First-principles data

Cs3 F1 H2 (space group Cmcm) | rSCAN (remark: doubtful: it includes the strain energy of another functional's geometry) | energy difference ΔE with respect to the I4/mmm ordered configuration: -1.951 meV atom⁻¹
PtRhNiAl3 (space group P4mm) | SCAN+rVV10 (remark: doubtful: it includes the strain energy of another functional's geometry) | energy difference ΔE with respect to the I4/mmm ordered configuration: 16.39 meV atom⁻¹